DFT results

| compound | system | functional | remark | result |
|---|---|---|---|---|
| C_Si substitutional defect at the Si(111)-SiO₂ interface, abrupt-interface model | 1.95×10¹⁴ per cm² | DFT-r2SCAN | an idealized interface; this method failed its lab check | segregation energy from bulk Si -0.89 eV; dopant-induced potential step at the SiO₂/Si interface (positive when SiO₂ bands rise relative to Si) -0.21 eV |
| P-31m Ta2N(0001) on P63/mmc Zr2N2S(0001) | - | r2SCAN+rVV10 | this method failed a lab check: work of separation | work of separation per unit area 3.76 J/m^2 |
| CaZrO₃ (001) on a CuInSe₂ (110) substrate | - | r2SCAN+rVV10 with HSE06 band edges | - | valence band offset Ev(CaZrO₃) − Ev(CuInSe₂) -2.57 eV; conduction band offset Ec(CaZrO₃) − Ec(CuInSe₂) 2.32 eV |
| Si0.125Ge0.8125Sn0.0625/Ge on Ge(001) | - | HSE06 + SOC | - | conduction band offset Ec(Ge) − Ec(Si₀.₁₂₅Ge₀.₈₁₂₅Sn₀.₀₆₂₅) -0.018 eV; valence band offset Ev(Si₀.₁₂₅Ge₀.₈₁₂₅Sn₀.₀₆₂₅) − Ev(Ge) -0.005 eV; calculated energy gap of Si₀.₁₂₅Ge₀.₈₁₂₅Sn₀.₀₆₂₅ 0.739 eV; calculated energy gap of Ge 0.716 eV |
| interface between Ga₀.₉Be₀.₁O₁.₀₅N₀.₂₆ and GaN | - | r2SCAN with hybrid band edges | a learned potential made the glass; this method failed a lab check: barrier for electrons | electron injection barrier 0.547 eV |
| CuInS₂ (110) on a CuAlSe₂ (110) substrate, coincidence cell 2 | - | r2SCAN+rVV10 with HSE06 band edges | - | valence band offset Ev(CuInS₂) − Ev(CuAlSe₂) 0.00 eV |
| LaGa₂ (101̄2)/PbSe (100) interface | - | r2SCAN+rVV10 | this method failed a lab check: work of separation | work of separation per unit area 1.59 J/m^2 |
| amorphous TiO2 on Ga2AsSb | - | r2SCAN with hybrid band edges | a learned potential made the glass; this method failed its lab check | electron injection barrier 0.909 eV; hole injection barrier 3.347 eV |
| BaMoO₃ (100)/CuTe (001) interface | - | r2SCAN+rVV10 | - | work of separation per unit area 1.03 J/m^2; shortest interfacial contact distance 3.18 Å; contact potential difference -3.05 eV |
| P-3m1 HfS2(0001) on R-3m Ba3P2O8(0001) | - | r2SCAN+rVV10 | - | work of separation per unit area 0.27 J/m^2; shortest interfacial contact distance 3.20 Å; interface dipole Δ 0.83 eV |
| ReB2 on GaAs(110) | - | DFT-r2SCAN | - | interfacial energy γ 2.68 J/m^2 |
| S substituting for Si at the NiSi(100)/Si(111) interface | 1.3×10¹⁴ per cm² | DFT-HSE06 | the contact is strongly strained; the reference site may not be converged; an idealized interface; the same calculation in r2SCAN failed its lab check | segregation energy from bulk Si -1.80 eV; ΔE_seg (NiSi bulk → interface) -1.09 eV; energy to move the dopant from the silicon interior to the NiSi interior -0.71 eV |
| crystalline NbRe on amorphous ZrO2 with 2 O/nm² between them | - | DFT-r2SCAN | a learned potential made the glass; this method failed its lab check | effective metal work function 3.998 eV |
| largely disordered BaW gate on ZrO₂, with 4.5 O/nm² at the interface | - | DFT-r2SCAN | a learned potential made the glass | Φm,vac (separated metal slab) 2.511 eV |
| Zr₂Si–Si (111) interface | - | r2SCAN with HSE06 band edges | - | Ec − EF at the interface 0.42 eV; EF − Ev at the interface 0.70 eV |
| In0.0625Al0.9375As0.4375P0.5625/Al0.3125Ga0.6875As0.6875P0.3125 on GaAs(110) | - | HSE06 + SOC | - | conduction band offset Ec(Al₀.₃₁₂₅Ga₀.₆₈₇₅As₀.₆₈₇₅P₀.₃₁₂₅) − Ec(In₀.₀₆₂₅Al₀.₉₃₇₅As₀.₄₃₇₅P₀.₅₆₂₅) 0.356 eV; valence band offset Ev(In₀.₀₆₂₅Al₀.₉₃₇₅As₀.₄₃₇₅P₀.₅₆₂₅) − Ev(Al₀.₃₁₂₅Ga₀.₆₈₇₅As₀.₆₈₇₅P₀.₃₁₂₅) -0.447 eV; calculated energy gap of In₀.₀₆₂₅Al₀.₉₃₇₅As₀.₄₃₇₅P₀.₅₆₂₅ 2.010 eV; calculated energy gap of Al₀.₃₁₂₅Ga₀.₆₈₇₅As₀.₆₈₇₅P₀.₃₁₂₅ 1.919 eV |
| ScIr₂–AlGaN₂ (101̄0) interface | - | DFT-r2SCAN | - | interfacial energy γ 1.10 J/m^2 |
| single-layer MoSe₂/Pb (110) interface | - | r2SCAN+rVV10 | - | unrelaxed work of adhesion 0.450 J/m^2; sheet-to-surface distance 3.007 Å; work function Φ of the contact 3.765 eV; change in vacuum level upon adsorption of the 2D material 0.538 eV |
| film of NiGe (101) on TeO₂ (110) | - | r2SCAN+rVV10 with HSE06 band edges | this method failed a lab check: a barrier's change between two metals on one substrate | Ec − EF at the interface 2.12 eV; EF − Ev at the interface 2.01 eV |
| crystalline ZrN on amorphous HfSiO4 with 7 O/nm² between them | - | r2SCAN with HSE06 band edges | a learned potential made the glass; doubtful | EF − Ev at the interface 4.016 eV |
| Cd3Hf on amorphous HfO2 | - | DFT-r2SCAN | a learned potential made the glass; this method failed a lab check: effective work function on HfO₂ | effective metal work function 3.607 eV |
| Te in place of Si at the interface of TiN(001) on Si(001) | 1.35×10¹⁴ per cm² | DFT-r2SCAN | the reference site may not be converged; a lone dopant may differ; an idealized interface; this method failed its lab check | segregation energy from bulk Si -2.94 eV |
| amorphous Sn0.8Si0.2O2 on GaN | - | r2SCAN with hybrid band edges | a learned potential made the glass | hole injection barrier 1.338 eV |
| S substituting for Ge at the NiGe(101)/Ge(111) interface | 1.79×10¹⁴ per cm² | DFT-r2SCAN | an idealized interface; this method failed its lab check | segregation energy from bulk Ge -2.93 eV; ΔE_seg (NiGe bulk → interface) -1.42 eV; energy to move the dopant from the germanium interior to the NiGe interior -1.50 eV; ΔΦBn (doped − undoped) -0.11 eV |